Computed values

r²SCAN on HSE06 geometries gives Si on N's site in wurtzite AlN (P63mc) (charge +2, spin 3/2, about C3v symmetry) an integrated spin density summed over all Al sites of 0.61 electrons, an integrated spin density summed over all N sites of 0.97 electrons and an integrated spin density summed over all Si sites of 1.42 electrons.
DFT-HSE06 predicts that a complex of an aluminum vacancy and a carbon atom occupying an aluminum lattice site (VAl–CAl) in alpha-alumina (R-3c) (charge -1, spin 1/2, about C1 symmetry) has an integrated spin density summed over all Al sites of -0.01 electrons, an integrated spin density summed over all C sites of 0.00 electrons and an integrated spin density summed over all O sites of 1.01 electrons.